Simulation summary

cubic perovskite SrFeO3 (space group Pm-3m)
functional: GGA-PBE
ρ_calc: 5.61 g/cc
energy relative to the most stable decomposition products: -15 meV per atom
energy of cohesion: 5.17 eV/atom
N(EF): 0.22 per eV per atom
experiment: density = 5.488 g/cm³ (perovskite, from unit-cell volume)

O6Sr2VY (space group P2_1/c)
functional: r²SCAN
ρ_calc: 5.18 g/cc
energy of cohesion: 6.13 eV/atom

Co3CrH4O8 (space group P2_12_12_1)
functional: r²SCAN
ρ_calc: 5.36 g/cc
energy relative to the most stable decomposition products: 54 meV per atom
energy of cohesion: 4.47 eV/atom

Fe2ScSi2Ti (space group Pmn2_1)
functional: GGA-PBE
ρ_calc: 5.19 g/cc
energy relative to the most stable decomposition products: 49 meV per atom
energy of cohesion: 5.42 eV/atom
N(EF): 0.61 per eV per atom

CaFeN2Na (space group P2_12_12_1)
functional: r²SCAN
ρ_calc: 3.57 g/cc
energy relative to the most stable decomposition products: 119 meV per atom
energy of cohesion: 3.90 eV/atom

AuMn3O6 (space group P2/m)
functional: r2SCAN+U
ρ_calc: 6.25 g/cc
energy relative to the most stable decomposition products: 71 meV per atom
N(EF): 0.04 per eV per atom

K2P3 (space group Fmmm)
functional: r2SCAN+rVV10
ρ_calc: 2.03 g/cc
energy relative to the most stable decomposition products: -34 meV per atom
energy of cohesion: 3.06 eV/atom

B6Ni3Y2 (space group Cmmm)
functional: GGA-PBE
ρ_calc: 5.97 g/cc
energy relative to the most stable decomposition products: 5 meV per atom
energy of cohesion: 6.04 eV/atom
N(EF): 0.47 per eV per atom

Mo2N2O5Sr3 (space group I4/mmm)
functional: r²SCAN
ρ_calc: 5.68 g/cc
energy relative to the most stable decomposition products: 52 meV per atom
energy of cohesion: 5.55 eV/atom
N(EF): 0.28 per eV per atom

Al3CsF10 (space group C2/m)
functional: r2SCAN+rVV10
ρ_calc: 3.74 g/cc
energy of cohesion: 5.29 eV/atom

AsHMnSr (space group P4/nmm)
functional: r²SCAN
ρ_calc: 4.74 g/cc
energy relative to the most stable decomposition products: -69 meV per atom
energy of cohesion: 3.45 eV/atom

CrGdN4Nb (space group Amm2)
functional: r²SCAN
ρ_calc: 7.62 g/cc
energy of cohesion: 5.84 eV/atom
N(EF): 0.08 per eV per atom

beta-N4Si3 (space group P6_3/m)
functional: r²SCAN
ρ_calc: 3.20 g/cc
energy of cohesion: 6.02 eV/atom
experiment: density = 3200 kg/m³ (β); N4Si3 (α, P31c): cohesive energy = 3993.2 kJ/mol

NiO3Pt (space group R-3)
functional: r²SCAN
ρ_calc: 9.55 g/cc
energy relative to the most stable decomposition products: 20 meV per atom
energy of cohesion: 4.61 eV/atom

chalcopyrite As2SiZn (space group I-42d)
functional: r2SCAN+rVV10
ρ_calc: 4.75 g/cc
energy relative to the most stable decomposition products: -111 meV per atom
energy of cohesion: 3.42 eV/atom
experiment: density = 4.715 g/cm³ (chalcopyrite, X-ray)

Mg4Ni2U2O11 (space group I4/mmm)
functional: r2SCAN+U
ρ_calc: 6.07 g/cc